crystal  symmetry  method  result
ordered Zr0.5Ti0.5Zn2  Pmmm, No. 47  DFT (r2SCAN)  PDOS(EF) of zirconium 4d orbitals per eV per atom of Zr 1.42; PDOS(EF) of titanium 3d orbitals per eV per atom of Ti 1.46; PDOS(EF) of zinc 3d orbitals per eV per atom of Zn 0.020
LaBiOS2  P4/nmm, No. 129  r2SCAN+rVV10 shifted to the HSE06 gap  refractive index in the long-wavelength limit 3.35; electronic part of the relative permittivity (εel) 11.2; RI at 589 nm 4.09; static electronic birefringence 0.875; 589 nm birefringence 1.322; E_onset (direct absorption, α = 1/μm) 1.24 eV